r2SCAN predicts that Mo(110)/bcc-Ta(110) (coincidence interface, interfacial solute: Mg) (one solute atom per 0.63 nm², matched at 9:8 surface cells, rotated by 19.5°, Ta strained by 1.1% and 1.1%) (remark: not checked against measurements; an idealized interface, with no sites tried inside the Ta; an atom of the conductor has entered the other material) has a free-surface segregation energy from a substitutional site in bulk Mo (negative if bound) (solute on the Mo fracture surface) of -2.28 eV.
r2SCAN gives Ca at the Σ3 (110) twist grain boundary in bcc Mo (one solute atom per 0.84 nm²) (remark: not checked against measurements) a free-surface segregation energy from a substitutional site in bulk Mo (negative if bound) (solute left where the cleavage finds it) of -3.33 eV.
r2SCAN gives P at the coincidence interface of Mo(110) with Ti(0001) (one solute atom per 1.05 nm², matched at 15:14 surface cells, rotated by 0.4°, Ti strained by 1.4% and -0.6%) (remark: not checked against measurements; an idealized interface, with no sites tried inside the Ti; the partner has distorted; the host has moments that may be an artifact) a free-surface segregation energy from a substitutional site in bulk Mo (negative if bound) (solute on the Mo fracture surface) of -2.48 eV.